Task: estimate the DFT-LDA result for Ru2BaSiP (space group No. 107).
Answer: formation energy -0.83 eV/atom

Q: What does r2SCAN meta-GGA give for NbTe (space group No. 194)?
A: The volume is 21.6 Å³/atom.

Q: What does HLE17 give for GeH3Cl (space group No. 36) ((001) in-plane biaxial strain of +2%, no out-of-plane cell relaxation)?
A: The electron effective mass is 0.79 m_e.

Task: estimate the HSEsol result for AgCuGeS3 (space group No. 8) (biaxially strained by -2.25% in the (001) plane).
Answer: calculated smallest direct gap 0.709 eV